Rb2NaAl6F21 in C2, native fluorine interstitial | HSE06 (remark: By its imaginary polar vibration the perfect crystal would distort at 0 K, and these numbers are for the undistorted form) | charge-state transition level (+/0) referenced to the VBM 1.04 eV | charge-state transition level (+/0) under the CBM 8.52 eV | charge-state transition level (0/-) referenced to the VBM 4.36 eV | charge-state transition level (0/-) under the CBM 5.21 eV